First-principles data

| Compound | Space group | Case | measured | Theory | Result |
|---|---|---|---|---|---|
| Au2SiS4 | #13 | - | - | r2SCAN+rVV10 | crystal density 5.41 g/cm³; energy relative to the most stable decomposition products 79 meV/atom; cohesive energy of the solid 3.83 eV atom⁻¹ |
| CoTiNbO6 | R3 | no spin | - | r2SCAN+U | crystal density 4.98 g/cm³ |
| CaMn2As2 | P-3m1 | - | - | DFT-r2SCAN | crystal density 4.62 g/cm³; cohesive energy of the solid 3.77 eV atom⁻¹ |
| Be4OI6 | #146 | - | - | r2SCAN+rVV10 | crystal density 4.04 g/cm³; energy relative to the most stable decomposition products 139 meV/atom; cohesive energy of the solid 3.41 eV atom⁻¹ |
| Ag2Ba3C6S4 | #166 | - | - | r2SCAN+rVV10 | crystal density 4.59 g/cm³; energy relative to the most stable decomposition products 63 meV/atom; cohesive energy of the solid 5.72 eV atom⁻¹ |
| Cr2AsO6 | #149 | - | - | DFT-r2SCAN | crystal density 5.38 g/cm³; cohesive energy of the solid 4.84 eV atom⁻¹; DOS(EF) 0.368 per eV per atom |
| RuCsCl6 | #148 | - | - | r2SCAN+rVV10 | crystal density 3.44 g/cm³; energy relative to the most stable decomposition products -8 meV/atom; cohesive energy of the solid 3.11 eV atom⁻¹ |
| CuMoTi | #129 | - | - | DFT-r2SCAN | crystal density 7.93 g/cm³; energy relative to the most stable decomposition products -29 meV/atom; cohesive energy of the solid 4.90 eV atom⁻¹; DOS(EF) 0.50 per eV per atom |
| TlAlF4 | P4/mmm | - | density 6.09 g/cm³ (tetragonal) | r2SCAN+rVV10 | crystal density 6.19 g/cm³; cohesive energy of the solid 4.89 eV atom⁻¹ |
| MnThSiN | #129 | - | - | DFT-r2SCAN | crystal density 7.61 g/cm³; energy relative to the most stable decomposition products 42 meV/atom; cohesive energy of the solid 5.70 eV atom⁻¹; DOS(EF) 0.21 per eV per atom |
| Hf2ZnSn2 | Immm | - | - | DFT-r2SCAN | crystal density 10.45 g/cm³; energy relative to the most stable decomposition products 162 meV/atom; cohesive energy of the solid 4.31 eV atom⁻¹; DOS(EF) 0.25 per eV per atom |
| V3B2O8 | C2/m | - | - | DFT-PBE | crystal density 4.47 g/cm³; cohesive energy of the solid 6.32 eV atom⁻¹ |
| Tl2ZrBr6 | P4/mnc | - | - | rev-vdW-DF2 | crystal density 5.64 g/cm³; energy relative to the most stable decomposition products -54 meV/atom |
| Ta3SiTe6 | #7 | - | - | r2SCAN+rVV10 | crystal density 8.46 g/cm³; energy relative to the most stable decomposition products 2 meV/atom; cohesive energy of the solid 4.93 eV atom⁻¹; DOS(EF) 0.37 per eV per atom |
| FeRbBr2F | #139 | - | - | DFT-r2SCAN | crystal density 2.91 g/cm³; cohesive energy of the solid 3.48 eV atom⁻¹ |
| SnLi2S3 | #36 | - | SnLi2S3 (monoclinic, C2/c): density 3.507 g/cm³ (X-ray density) | DFT-PBE | crystal density 2.77 g/cm³; cohesive energy of the solid 3.51 eV atom⁻¹ |
| B1 AgBr | - | - | density 6473 kg/m³ (cubic, 293 K), cohesive energy 119 kcal/mol (six-coordinate structure) | DFT-r2SCAN | crystal density 6.44 g/cm³; energy relative to the most stable decomposition products -54 meV/atom; cohesive energy of the solid 2.56 eV atom⁻¹ |
| SI2O6 | #15 | - | - | r2SCAN+rVV10 | crystal density 4.44 g/cm³; energy relative to the most stable decomposition products -23 meV/atom; cohesive energy of the solid 3.28 eV atom⁻¹ |
| Rh6BaAs4 | #139 | - | - | DFT-r2SCAN | crystal density 8.82 g/cm³; cohesive energy of the solid 4.91 eV atom⁻¹; DOS(EF) 0.31 per eV per atom |
| Mo3KAs3 | #176 | - | - | r2SCAN+rVV10 | crystal density 5.73 g/cm³; energy relative to the most stable decomposition products 163 meV/atom; cohesive energy of the solid 4.24 eV atom⁻¹; DOS(EF) 0.80 per eV per atom |
| BeGd2Si2 | #127 | - | - | DFT-r2SCAN | crystal density 6.33 g/cm³; energy relative to the most stable decomposition products 239 meV/atom; cohesive energy of the solid 4.74 eV atom⁻¹; DOS(EF) 0.28 per eV per atom |
| Tl3CoCl6 | P21/c | - | - | r2SCAN+U | crystal density 5.40 g/cm³; energy relative to the most stable decomposition products 54 meV/atom; DOS(EF) 0.20 per eV per atom |
| scheelite-type TcKO4 | - | - | - | DFT-r2SCAN | crystal density 3.31 g/cm³; energy relative to the most stable decomposition products -157 meV/atom; cohesive energy of the solid 4.93 eV atom⁻¹ |
| Cs2MoO2F4 | I4/mmm | - | - | r2SCAN+rVV10 | crystal density 4.29 g/cm³; cohesive energy of the solid 4.56 eV atom⁻¹ |